- NiRh (I4_1/amd): PBEsol+DMFT largest lasting moment of a d shell in the paramagnet 0.203 μB, largest instantaneous moment of a d shell 1.277 μB, mass enhancement of the quasiparticles 1.567
- FePt6Ag (P4/mmm): PBEsol+DMFT largest lasting moment of a d shell in the paramagnet 2.893 μB, largest instantaneous moment of a d shell 3.040 μB
- AlCoPt (C2/m): PBEsol+DMFT largest lasting moment of a d shell in the paramagnet 1.090 μB, largest instantaneous moment of a d shell 1.650 μB, mass enhancement of the quasiparticles 2.622
- MoRu2VN4 (P3m1): PBEsol+DMFT largest lasting moment of a d shell in the paramagnet 0.237 μB, largest instantaneous moment of a d shell 1.653 μB, mass enhancement of the quasiparticles 1.198